Calculated properties

ν-europium borate by r2SCAN -> bulk modulus B 98 GPa
GaLa4Pd3 (#25) by r2SCAN -> bulk modulus B 63 GPa
LaSb3 (#221) by r2SCAN+rVV10 -> bulk modulus B 64 GPa
Cu6GeNiS8 (#216) by r2SCAN -> bulk modulus B 86 GPa
GeNi4V (#12) by r2SCAN -> bulk modulus B 219 GPa
CoFeMgP2 (#119) by r2SCAN -> bulk modulus B 170 GPa
Ba8Sr (Cmcm) by r2SCAN -> bulk modulus B 9 GPa
AuCNb2 (#194) by r2SCAN -> bulk modulus B 204 GPa
Ti4WMn5 (P4/mmm) by r2SCAN -> bulk modulus B 154 GPa
CaCo4Ga8 (#139) by r2SCAN -> bulk modulus B 108 GPa
AuCuMgSc (#216) by r2SCAN -> bulk modulus B 98 GPa
Cu7GaAl4 (P-1) by r2SCAN -> bulk modulus B 138 GPa
KNbS2 (P63/mmc) by r2SCAN -> bulk modulus B 78 GPa
Ag3LiO6Ru2 (#12) by r2SCAN -> bulk modulus B 122 GPa
La2Ag6Zn (P-3m1) by r2SCAN -> bulk modulus B 73 GPa
rhombohedral Y2Fe17 (R-3m) by r2SCAN -> bulk modulus B 138 GPa
BaCuScTe3 (P21/m) by r2SCAN+rVV10 -> bulk modulus B 42 GPa
Ba4PtO (Cmcm) by r2SCAN -> bulk modulus B 16 GPa
LaIrZn (Pnma) by r2SCAN -> bulk modulus B 102 GPa
GaInN2 (#26) by r2SCAN -> bulk modulus B 165 GPa
HfCu2Zn5 (Immm) by r2SCAN -> bulk modulus B 118 GPa
Cr2NbO24P6V3 (#1) by r2SCAN+U -> bulk modulus B 135 GPa
IrNi2Te6 (#12) by r2SCAN+rVV10 -> bulk modulus B 55 GPa
Ca13Pd2 (#2) by r2SCAN -> bulk modulus B 19 GPa
C10H15NO (#4) by r2SCAN+rVV10 -> bulk modulus B 13 GPa
glaserite-type Cr2K3NaO8 by r2SCAN -> bulk modulus B 35 GPa
CoGeRh (#129) by r2SCAN -> bulk modulus B 197 GPa
La10Sn3Te3 (#189) by r2SCAN -> bulk modulus B 52 GPa
CoNiSe4 (#10) by r2SCAN+rVV10 -> bulk modulus B 65 GPa
Nb2O11SrV2 (#166) by r2SCAN -> bulk modulus B 100 GPa
dibarium ferrite (#74) by r2SCAN+U -> bulk modulus B 113 GPa
Ca2Cr3O8 (#2) by r2SCAN+U -> bulk modulus B 142 GPa